Ru (ruthenium) (space group P6₃/mmc), Mo_Ru | RPBE + defect scattering theory | Tr(Δρ0)/(3c) (c → 0): 1.24 μΩ cm per at.%
amorphous InGaZnO₄ with a low mass density of 5.24 g cm⁻³, O atom (neighbours Ga at 1.86 Å (which has 4 O), Ga at 1.92 Å (5 O), In at 2.09 Å (4 O); 2.96 Å from the defect) at an O vacancy holding one H (charge +1; as H on metal; the missing O was bonded to 2 In and 2 Zn; nearest metals Zn at 1.7 Å, In at 2.3 Å, Zn at 2.4 Å, In at 2.8 Å and Zn at 4.3 Å) | LAK on r2SCAN geometries (remark: such values missed their lab check; a learned potential made the glass; includes a lasting rearrangement of the glass) | C_Q(¹⁷O): 4.36 MHz | electric-field-gradient (EFG) asymmetry η: 0.58
Si (silicon) (space group Fd-3m), in tension along [221], other stresses relaxed | r2SCAN | true stress in tension at 1% strain: 1.82 GPa | true stress in tension at 2.5% strain: 4.44 GPa | true stress in tension at 5% strain: 8.49 GPa | true stress in tension at 7.5% strain: 12.1 GPa | true stress in tension at 10% strain: 15.1 GPa | true stress in tension at 12.5% strain: 17.7 GPa
tetragonal strontium titanate (space group I4/mcm), V_Ti, charge -3, spin 1/2, about C1 symmetry, nucleus: O with 1 Ti at 1.94 Å and 4 Sr at 2.44 to 3.05 Å, with the most spin | HSE06 (remark: this charge is never the stable one; some of the distortion may be the host's own) | isotropic ¹⁷O hyperfine constant A_iso: -34.7 MHz | ¹⁷O anisotropic HFCC A_aniso (A∥ = A_iso + 2A_aniso): -109 MHz | ¹⁷O NQCC: -12.8 MHz | EFG asymmetry (Vxx − Vyy)/Vzz: 0.06 | ∫(ρ↑ − ρ↓) dV over the atom's Voronoi cell: 0.722 electrons | s-projected spin magnetization within the atom's PAW sphere: 0.010 electrons
ZnO:Zr (P63mc, [Zr] = 2.6×10²¹ cm⁻³, 6.25% of Zn sites), periodic array of neutral dopants, at the undoped r2SCAN lattice, no spin-orbit coupling | HSE06 on r2SCAN geometries (remark: not checked against measurements) | valence-band shift ΔEv relative to the undoped crystal, aligned at the host cores: 0.007 eV | Bloch spectral weight of the VB edge: 68 % | VBM weight on Zr: 0.1 % | doping-induced conduction band edge shift (aligned at the host cores): -0.520 eV | conduction-band-edge spectral weight after doping: 94 % | zirconium character of the conduction band edge: 2.4 %
amorphous SiO2 with 4.1 OH per nm², etch step (*O)3Si(OH) + HCl(g) → (*O)3SiCl + H2O(g) (HCl replacing OH), at a site where one Si atom starts bonded to O at 1.60, O at 1.63, O at 1.64, O at 1.64 Å, 1.45 nm² cell | RPBE//r2SCAN+rVV10 (remark: r2SCAN+rVV10 missed its lab check on barriers; one patch of a glass that a learned potential made; one site of one small amorphous model; the surface is metastable, as it has a lower form) | activation barrier relative to the adsorbed state: 1.17 eV | relative energy of the transition state, with the separated reactants as zero: 1.14 eV | reverse activation barrier relative to the adsorbed products: 0.49 eV
reactant complex of the gas-phase oxygen transfer RhCl(CO) + N2O → RhOCl(CO) + N2, triplet | ωB97X-D3(BJ) | ΔS(298 K, 1 bar) relative to separated reactants: -111.5 J/(mol K) | sum of Hirshfeld atomic charges Σq over the fragment from reactant 1: -0.06 e | sum of atomic spin populations over the first reactant: 1.95
4H-SiC slab with SiO₂-covered polar surfaces, Si atom (bonded to 4 C at 1.89 Å; 3.6 Å from the defect's centre; 5.7 Å into the 4H-SiC from the interface at the Si face (0001) of 4H-SiC) at interstitial H (charge -1; 2.5 Å into the 4H-SiC from the interface at the Si face (0001) of 4H-SiC) in a stack | r2SCAN ΔSCF on HSE06 geometries (remark: atoms' shifts narrowly missed their lab check; one small model of the interface; the frozen core made Si's shifts 12% too large in test molecules) | Si 2p binding energy shift with respect to the same atom without the defect: -0.46 eV
β-ZrF4(100) with one added ZrF4 unit, reaction Zr(acac)* + F* + Hacac(g) → Zr(acac)2* + HF(g) at the added Zr atom (originally bonded to 6 F), 1.54 nm² cell | ωB97M-V//r2SCAN+rVV10 (remark: not checked against measurements) | energy of reaction for ligand uptake: -0.62 eV
NiSi (nickel monosilicide) (space group Pnma), S bound to the Ni vacancy, S next to 4 Si and 1 Ni | r2SCAN | smallest ħω of the three localized S modes in a rigid host lattice: 27 meV | S vibrational energy ħω (middle of three modes, frozen host lattice): 38 meV | energy of the highest of the three local vibrational modes of S in a frozen host lattice: 42 meV
[WO(H₂PO₄)₂(OH)₂(H₂O)]⁰(aq), distorted octahedral, singlet, ligand bound by 2 phosphoryl O, protonated at phosphoryl O ×4; ligand, in any protonation state: phosphate | B3LYP-D4/C-PCM with no outer waters | maximum harmonic vibrational wavenumber: 3777 cm^-1
short-circuited TiN(111)/Hf₀.₅Zr₀.₅O₂(001)/TiN(111) capacitor with a polar Pca2_1 film and Ti-terminated electrodes, 8 cation planes thick, ordered alloy, rock-salt TiN strained to fit the film, abrupt single-domain model, polarization counted from cubic fluorite, with 1/6 O removed for each outermost cation at its top interface, polarized away from the top interface, at the interface that the polarization points toward | r2SCAN+rVV10 (remark: not checked against measurements; the film became distorted at an interface; the film reconstructed here) | areal density of O(film)–Ti(electrode) contacts: 22.7 per nm² | minimum distance between O in the film and Ti in the electrode: 2.08 Å | mean separation of film O and electrode Ti atoms in contact across the interface: 2.19 Å | areal density of Hf(film)–Ti(electrode) contacts: 12.6 per nm² | minimum distance between Hf in the film and Ti in the electrode: 2.87 Å | mean separation of film Hf and electrode Ti atoms in contact across the interface: 3.27 Å